{"compound": "SrCu2Ni2F12", "space_group": "Pn-3", "method": "r2SCAN+U", "E_form [eV per atom]": -2.35}
{"compound": "Ni5PdO8", "space_group": "Pmmm", "method": "r2SCAN", "calculated lowest direct bandgap [eV]": 1.01}
{"compound": "Mn2TiO4", "space_group": "P-3m1", "method": "r2SCAN+U", "magnetization M [μB/atom]": 0.00, "measured": "Mn2TiO4 (spinel, Fd-3m): saturation moment per atom 0.0643 μB"}
{"compound": "WReFe2Pt4", "space_group": "P4/mmm", "method": "r2SCAN", "E_form [eV per atom]": -0.14}